Simulation summary

[HSE06] Zn4NiPtScLa (Amm2, #38): N(E) within ~0.2 eV of EF = 0.342 states/eV per atom
[DD-RSH-CAM] VAg3S3Te (R3m, #160): theoretical electronic band gap = 2.0 eV
[r²SCAN+D4] Kr (Fm-3m): atomic volume = 46 Å3/atom
[rev-vdW-DF2] PtHfS4 (P1, #1), at a pressure of 1.5 GPa (remark: doubtful): effective mass of electrons = 0.70 mₑ
[PET-OMat-S (machine-learned potential)] Nb2TiSi2C5 (P3m1, #156): compression modulus = 181 GPa
[r2SCAN] AgYSSe (P21, #4): ΔEf = -1.5 eV/atom
[PBEsol] IrAgCs2Cl6 (Fm-3m, #225): harmonic mean of the directional hole effective masses = 2.300 mₑ
[LDA] CuSrSeF (P4/nmm, #129): harmonic mean of the directional hole effective masses = 0.582 mₑ
[MS-PBEl] SnIr2Mn (Fm-3m, #225), constrained to the MnIr2Ga lattice: magnetic moment per atom = 1.2 μ_B/atom
[SCAN] Al5CuPtAg (P4mm, #99), constrained to the CoPtCuAl5 lattice: N(E) within ~0.2 eV of EF = 0.320 states/eV per atom
[LAK] MoAu2O4 (Fd-3m, #227): atomic volume = 16 Å3/atom
[r2SCAN] InCu2RhSc4 (R-3m, #166), at a pressure of 4 GPa: atomic volume = 18 Å3/atom
[LDA] Mo2TaZrS8 (Pmm2, #25): N(E) within ~0.4 eV of EF = 0.537 states/eV per atom
[r2SCAN] Nb2Ta2CN3 (Cm, #8), -2% strain applied along the [100] axis: atomic volume = 11 Å3/atom
[MACE-MPA-0 (machine-learned potential)] zinc-blende Si0.5Ge0.5, -2.4% strain applied along the [001] axis: atomic volume = 22 Å3/atom
[evGW0@r²SCAN] Mg3S2Te (P-3m1, #164): theoretical lowest direct band-gap energy E_dir = 2.404 eV